Computed values

compound, space group, case, method, remark, result
Pb₄Bi₂O₇, Fmm2, -, HSE06 hybrid DFT, -, calculated band gap 2.40 eV
ErTeI, Pmmn, "temperature: 300, carriers: holes, doping: 19", derived from HSE06 and from r²SCAN's bands with HSE06's correction to the gap (with spin-orbit coupling), 4f levels left out, calculated band gap with spin-orbit coupling 1.59 eV
NaGaI3Br, P21/c, -, r²SCAN+rVV10, -, volume 36.8 Å³/atom
Tl₂P₂S₆, Immm, -, r²SCAN+rVV10, -, formation energy -0.42 eV/atom
TmTl7, Fm-3m, -, "PBEsol, fully quasi-harmonic", -, mean linear thermal expansion at 300 K in the full quasi-harmonic approximation by PBEsol 31.6 10⁻⁶/K
Ba4Sn3, I-43d, -, r²SCAN+rVV10, -, net magnetic moment 0.00 μB/atom
Ba₂PbCl₆, Fmm2, -, r2SCAN meta-GGA, -, net magnetic moment 0.00 μB/atom
RbCu₂Si, P6̄m2, -, r2SCAN meta-GGA, -, largest atomic moment 0.04 μB; magnetisation 0.02 T; size of the spin polarisation at Fermi level 14 %
Tl₂ZnGeSe₄, I4̄2m, -, r²SCAN+rVV10, -, volume 25.8 Å³/atom
Rb₃NbTe₄, Cmc2₁, -, r²SCAN+rVV10, -, calculated band gap 1.40 eV
Li₆SiSb, P4/mmm, -, r2SCAN meta-GGA, -, density 2.48 g/cm³; energy above competing phases 51 meV/atom; cohesive energy 2.54 eV/atom; states at Fermi level 0.26 per eV per atom
Na₃CuGeS₄, C2, -, rev-vdW-DF2, -, formation energy -0.78 eV/atom
KLaZn₂O₄, P3̄m1, -, r2SCAN meta-GGA, -, formation energy -2.11 eV/atom
Na₂LiBiO₄, P2/m, -, DFT (PBEsol), -, net magnetic moment 0.00 μB/atom
BaYAgS₃, C2/m, -, r2SCAN meta-GGA, -, formation energy -1.89 eV/atom
CaPtN, P4/mmm, -, r²SCAN+rVV10, -, width of the clear window above the lowest plasmon 0.00 eV; width of the hyperbolic range of photon energy 1.75 eV; chroma C* 2; lightness L* 78; redness a* -1; yellowness b* -2
NaZnN, P63/mmc, -, rev-vdW-DF2, -, net magnetic moment 0.00 μB/atom
SrSb₂O₂S₂, P1̄, -, "an independent-particle absorption spectrum (r²SCAN+rVV10, shifted to HSE06's gap)", -, birefringence at 589 nm 1.637; refractive index at 589 nm 3.53; calculated height of the onset of absorption above the band gap 0.16 eV
CaGe3Te4, Pm-3m, -, r²SCAN+rVV10, -, volume 27.9 Å³/atom
K₂BaTa₂O₇, I4/mmm, -, r2SCAN meta-GGA, -, formation energy -2.99 eV/atom
Hf₆PbSn, Pm3̄, -, DFT (PBEsol), -, formation energy -0.16 eV/atom
BaNiSi, Pnma, -, r²SCAN+rVV10, -, volume 24.2 Å³/atom
Tl3(CO3)F, P63/m, -, r2SCAN meta-GGA, -, formation energy -1.39 eV/atom
LiSn₂P₂, R3̄m, -, r²SCAN+rVV10, -, formation energy -0.28 eV/atom